Computed values

PtNb (P4/mmm), manganese dopant on a niobium site (Mn$_\text{Nb}$), 1 of 16 replaced; r2SCAN+rVV10; average DOS within approximately ±0.4 eV of the Fermi level: 0.604 states/eV per atom; spin polarization near E$_{F}$: 1.85 %; net spin magnetization integrated over the cell: 3.287 Bohr magnetons; highest spin magnetic moment among all atomic sites: 3.872 Bohr magnetons